Crystal; Space group; Case; Functional; Remark; Result; observed
PdZn; R-3m; (11-20) surface, 5.7 Å film; DFT-PBEsol; -; calculated band gap 0.00 eV; -
HfS₃; P2₁/m, monoclinic; two-dimensional crystal, 1 layer; HSE06@PBE; -; ionization potential 6.45 eV; -
Al₄PAs₃; Cm, monoclinic; -; HSE06@PBE; -; calculated smallest direct gap 2.439 eV; -
alpha-GaN; -; (101̄0) facet, 11.2 Å film; HSE06@PBE; -; ionization potential 6.53 eV; "GaN (P63mc): ionisation energy = 7.5 eV (p-type; sum of electron affinity and band gap)"
CaCd₂C₃N₆; C2/m, monoclinic; -; MACE-MPA-0 (machine-learned potential); -; formation energy -0.34 eV/atom; -
SiGe; Cmc2₁, orthorhombic; under +2.4% of biaxial strain in the (10-10) plane; DFT-PBEsol; -; calculated gap between filled and empty levels 0.054 eV; -
Zn₃CdTe₄; P6₃mc, hexagonal; -; DFT-PBE; doubtful: it includes the strain energy of another functional's geometry; energy of mixing from CdTe and ZnTe in the P63mc structure 3.945 meV/atom; -
NaPt₂Se₃; P6₃mc, hexagonal; neutral point defect Na_{Pt} (6-fold site), 24-atom cell, from the pure elements; revTPSS; doubtful: it includes the strain energy of another functional's geometry; formation energy 1.30 eV; -